With PBEsol+D3, we obtain for ordered GaAs0.25P0.75 (P-43m) a formation energy per atom of -0.38 eV/atom.
With PBE, we obtain for a boron-on-silicon substitution (BSi) in willemite-II silicon nitride (1 of 12 replaced) a lattice parameter a of 6.433 Å, a mean dopant–neighbour distance over the 4 closest atoms of 1.614 Å and a ΔV/V (per-atom volumes) of -2.546 %.
Calculations on a neutral antimony-site vacancy (VSb) in ordered AlSb0.5P0.5 (P-4m2) (calculated in a cell of 32 atoms) with PBE yield an average outward breathing displacement of the defect's nearest neighbours of -0.430 Å and a largest displacement magnitude among host-lattice atoms of 0.648 Å.
Calculations on the (001) surface of CrSi (P213) (4.5 Å film) with MACE-MPA-0 (machine-learned potential) yield a surface energy σ of 1.88 J/m^2.
Calculations on the Si6Ta2V (001) surface (C222) (19.6 Å thick) with PBE yield a WF of 4.04 eV.
With r2SCAN, we obtain for a gallium-on-silicon substitution (GaSi) in beta-yttrium pyrosilicate (12.5% Ga-doped) a computed max. energy gap near EF of 4.747 eV and a computed occupied-unoccupied gap of 0.462 eV.
With r2SCAN, we obtain for the (0001) surface of C40 NbSi2 (P6422) (4.4 Å film) a density of states within about 0.2 eV of the Fermi energy of 0.495 states/eV per atom.
With MACE-MPA-0 (machine-learned potential), we obtain for ordered Hf0.75Zr0.25O2 (I-42m) a volume per atom of 11.4 Å3/atom.
With vdW-DF-cx, we obtain for a neutral Se-on-Mo antisite in WMoSe4 (P-6m2) (24-atom cell, from the pure elements) (remark: doubtful: it includes the strain energy of another functional's geometry) a defect formation energy of 5.23 eV.
With LAK, we obtain for rock-salt aluminum arsenide (Fm-3m) (remark: doubtful) a density of states within about 0.4 eV of the Fermi energy of 0.281 states/eV per atom.
With PET-OMat-S (machine-learned potential), we obtain for a neutral Ge vacancy in Mg2GeSiO6 (R3) (40-atom cell, from the pure elements) a defect formation energy of 9.89 eV.
Calculations on cotunnite-type calcium fluoride with PBE yield a formation energy per atom of -3.85 eV/atom. Experimentally, CaF2 (Fm-3m) has a formation enthalpy of -1215 kJ/mol (298.15 K).
With r2SCAN, we obtain for the (010) surface of WMo4C5 (Amm2) (7.2 Å film) a WF of 4.25 eV.
Calculations on a 2D slab of BiSbSeTe2 (Pm) (layer count 1) with HSE06 yield a computed bandgap of 1.21 eV.
With r2SCAN, we obtain for PdPtAs4 (P21/c) a volume per atom of 18.2 Å3/atom.
Calculations on the GePb (110) surface (F-43m) (11.4 Å thick) with PBE (remark: doubtful) yield a density of states within about 0.2 eV of the Fermi energy of 0.245 states/eV per atom.
With PBEsol, we obtain for O8ScTa2V (Imm2) a computed bandgap of 0.00 eV.
Calculations on a germanium-on-gallium substitution (GeGa) in GaIn2Te3 (P-3m1) (1 of 4 replaced) with WC (remark: doubtful: it includes the strain energy of another functional's geometry) yield a substitution energy of 0.24 eV.
Calculations on a 2D slab of PtS2Se2Sn (Pm) (layer count 1) with rev-vdW-DF2 (remark: doubtful) yield a conduction band minimum below the vacuum level of 4.58 eV.
With PBE, we obtain for Cs2F6PbSr (Fm-3m) an electron band mass of 0.98 m0.
With PET-OMat-S (machine-learned potential), we obtain for magnesium germanium nitride (P3m1) a volume per atom of 12.3 Å3/atom.
With PW91, we obtain for the (11-20) surface of Pb5S3SeTe (R3m) (8.6 Å film) (remark: doubtful: it includes the strain energy of another functional's geometry) a surface energy σ of 0.32 J/m^2.
Calculations on an aluminum-on-germanium substitution (AlGe) in copper germanide (P-6m2) (1 of 9 replaced) with PET-OMAD-S (machine-learned potential) yield a substitution energy of -0.81 eV.
With r2SCAN, we obtain for a selenium-on-nitrogen substitution (Se_{N}) (next to 2 Ru and 4 V) in NRuV (I-4m2) (1 of 10 replaced) a lattice parameter a of 4.096 Å, a c-axis length of 8.128 Å, a mean dopant–neighbour distance over the 6 closest atoms of 2.389 Å and a ΔV/V (per-atom volumes) of 4.850 %.